DFT results

Calculations on In impurity in C1 Ta1 [Fm-3m] (chemical-potential range limited by precipitation of the pure elements or by vacancies forming spontaneously, without other compounds as competing phases) with RPBE on r2SCAN geometries (remark: the same calculation in r2SCAN missed its lab check) yield an activation energy for C-vacancy-mediated diffusion at equilibrium under Ta-rich conditions, referenced to the most stable site of 6.38 eV and a C-rich equilibrium activation enthalpy of diffusion via V_C, with its most stable site as the zero of energy of 7.63 eV.

With r²SCAN, we obtain for In impurity in C1 W1 [P-6m2] (chemical-potential range limited by precipitation of the pure elements or by vacancies forming spontaneously, without other compounds as competing phases) (remark: this method missed its lab check; this route is in doubt) an activation energy for C-vacancy-mediated diffusion at equilibrium under W-rich conditions, referenced to the most stable site of 9.75 eV and a C-rich equilibrium activation enthalpy of diffusion via V_C, with its most stable site as the zero of energy of 11.14 eV.

Calculations on dissolved Cd in HfC [Fm-3m] (rich limits set by the pure elements or spontaneous vacancies, ignoring other compounds) with RPBE on r2SCAN geometries (remark: the same calculation in r2SCAN missed its lab check) yield an activation energy for C-vacancy-mediated diffusion at equilibrium under Hf-rich conditions, referenced to the most stable site of 3.42 eV and a C-rich equilibrium activation enthalpy of diffusion via V_C, with its most stable site as the zero of energy of 5.37 eV.